r2SCAN run on α-SnO in P4/nmm, Na on Sn's site next to Y on Sn's site, charge 0, atom: Na with 4 O at 2.30 to 2.35 Å, part of the defect finished: QTAIM atomic charge of Na in the ground state = 0.87 e
r2SCAN run on tantalum nitride in P-6m2, hexagonal, vacancy-assisted Na migration, on Ta's site, paired with a vacancy of Ta (remark: a structure wasn't relaxed in its final electronic state) finished: q_Bader(Na) at the transition state = 0.77 e, μ(Na) at the transition state = 0.04 μB, relaxation volume ΔV_rel at the transition state = -4.5 Å3, minimum Na-N distance at the transition state = 2.16 angstrom, minimum Na-Ta distance at the transition state = 2.46 angstrom
r2SCAN run on Ru2Al3 in I4/mmm, Na migration by the vacancy mechanism, on Al's site, paired with a vacancy of Al finished: q_Bader(Na) at the transition state = 0.72 e, μ(Na) at the transition state = 0 μB, relaxation volume ΔV_rel at the transition state = -1.3 Å3, minimum Na-Ru distance at the transition state = 2.60 angstrom, minimum Na-Al distance at the transition state = 2.61 angstrom